Simulation summary

Li2PtBr6 in Fm-3m, #225
functional: SevenNet-0+D3(BJ) (machine-learned potential)
average volume per atom: 26.5 Å3/atom

Ti6Ga2Se in Fm-3m
functional: GGA-PBEsol
B_0: 113 GPa

LiAgHgSiS4 in Pc
functional: HSE
computed direct band gap: 2.453 eV

B2 lead sulphide, at a pressure of 3 GPa
functional: GGA-PBEsol
density of states within about 0.2 eV of the Fermi energy: 0.367 states/eV per atom
Fermi-surface average of v_F: 5.574 10⁵ m/s